intermetallic Mn2FePtZn4 (space group Pmmm) by PET-OMat-S (machine-learned potential) → formation energy -0.1 eV per atom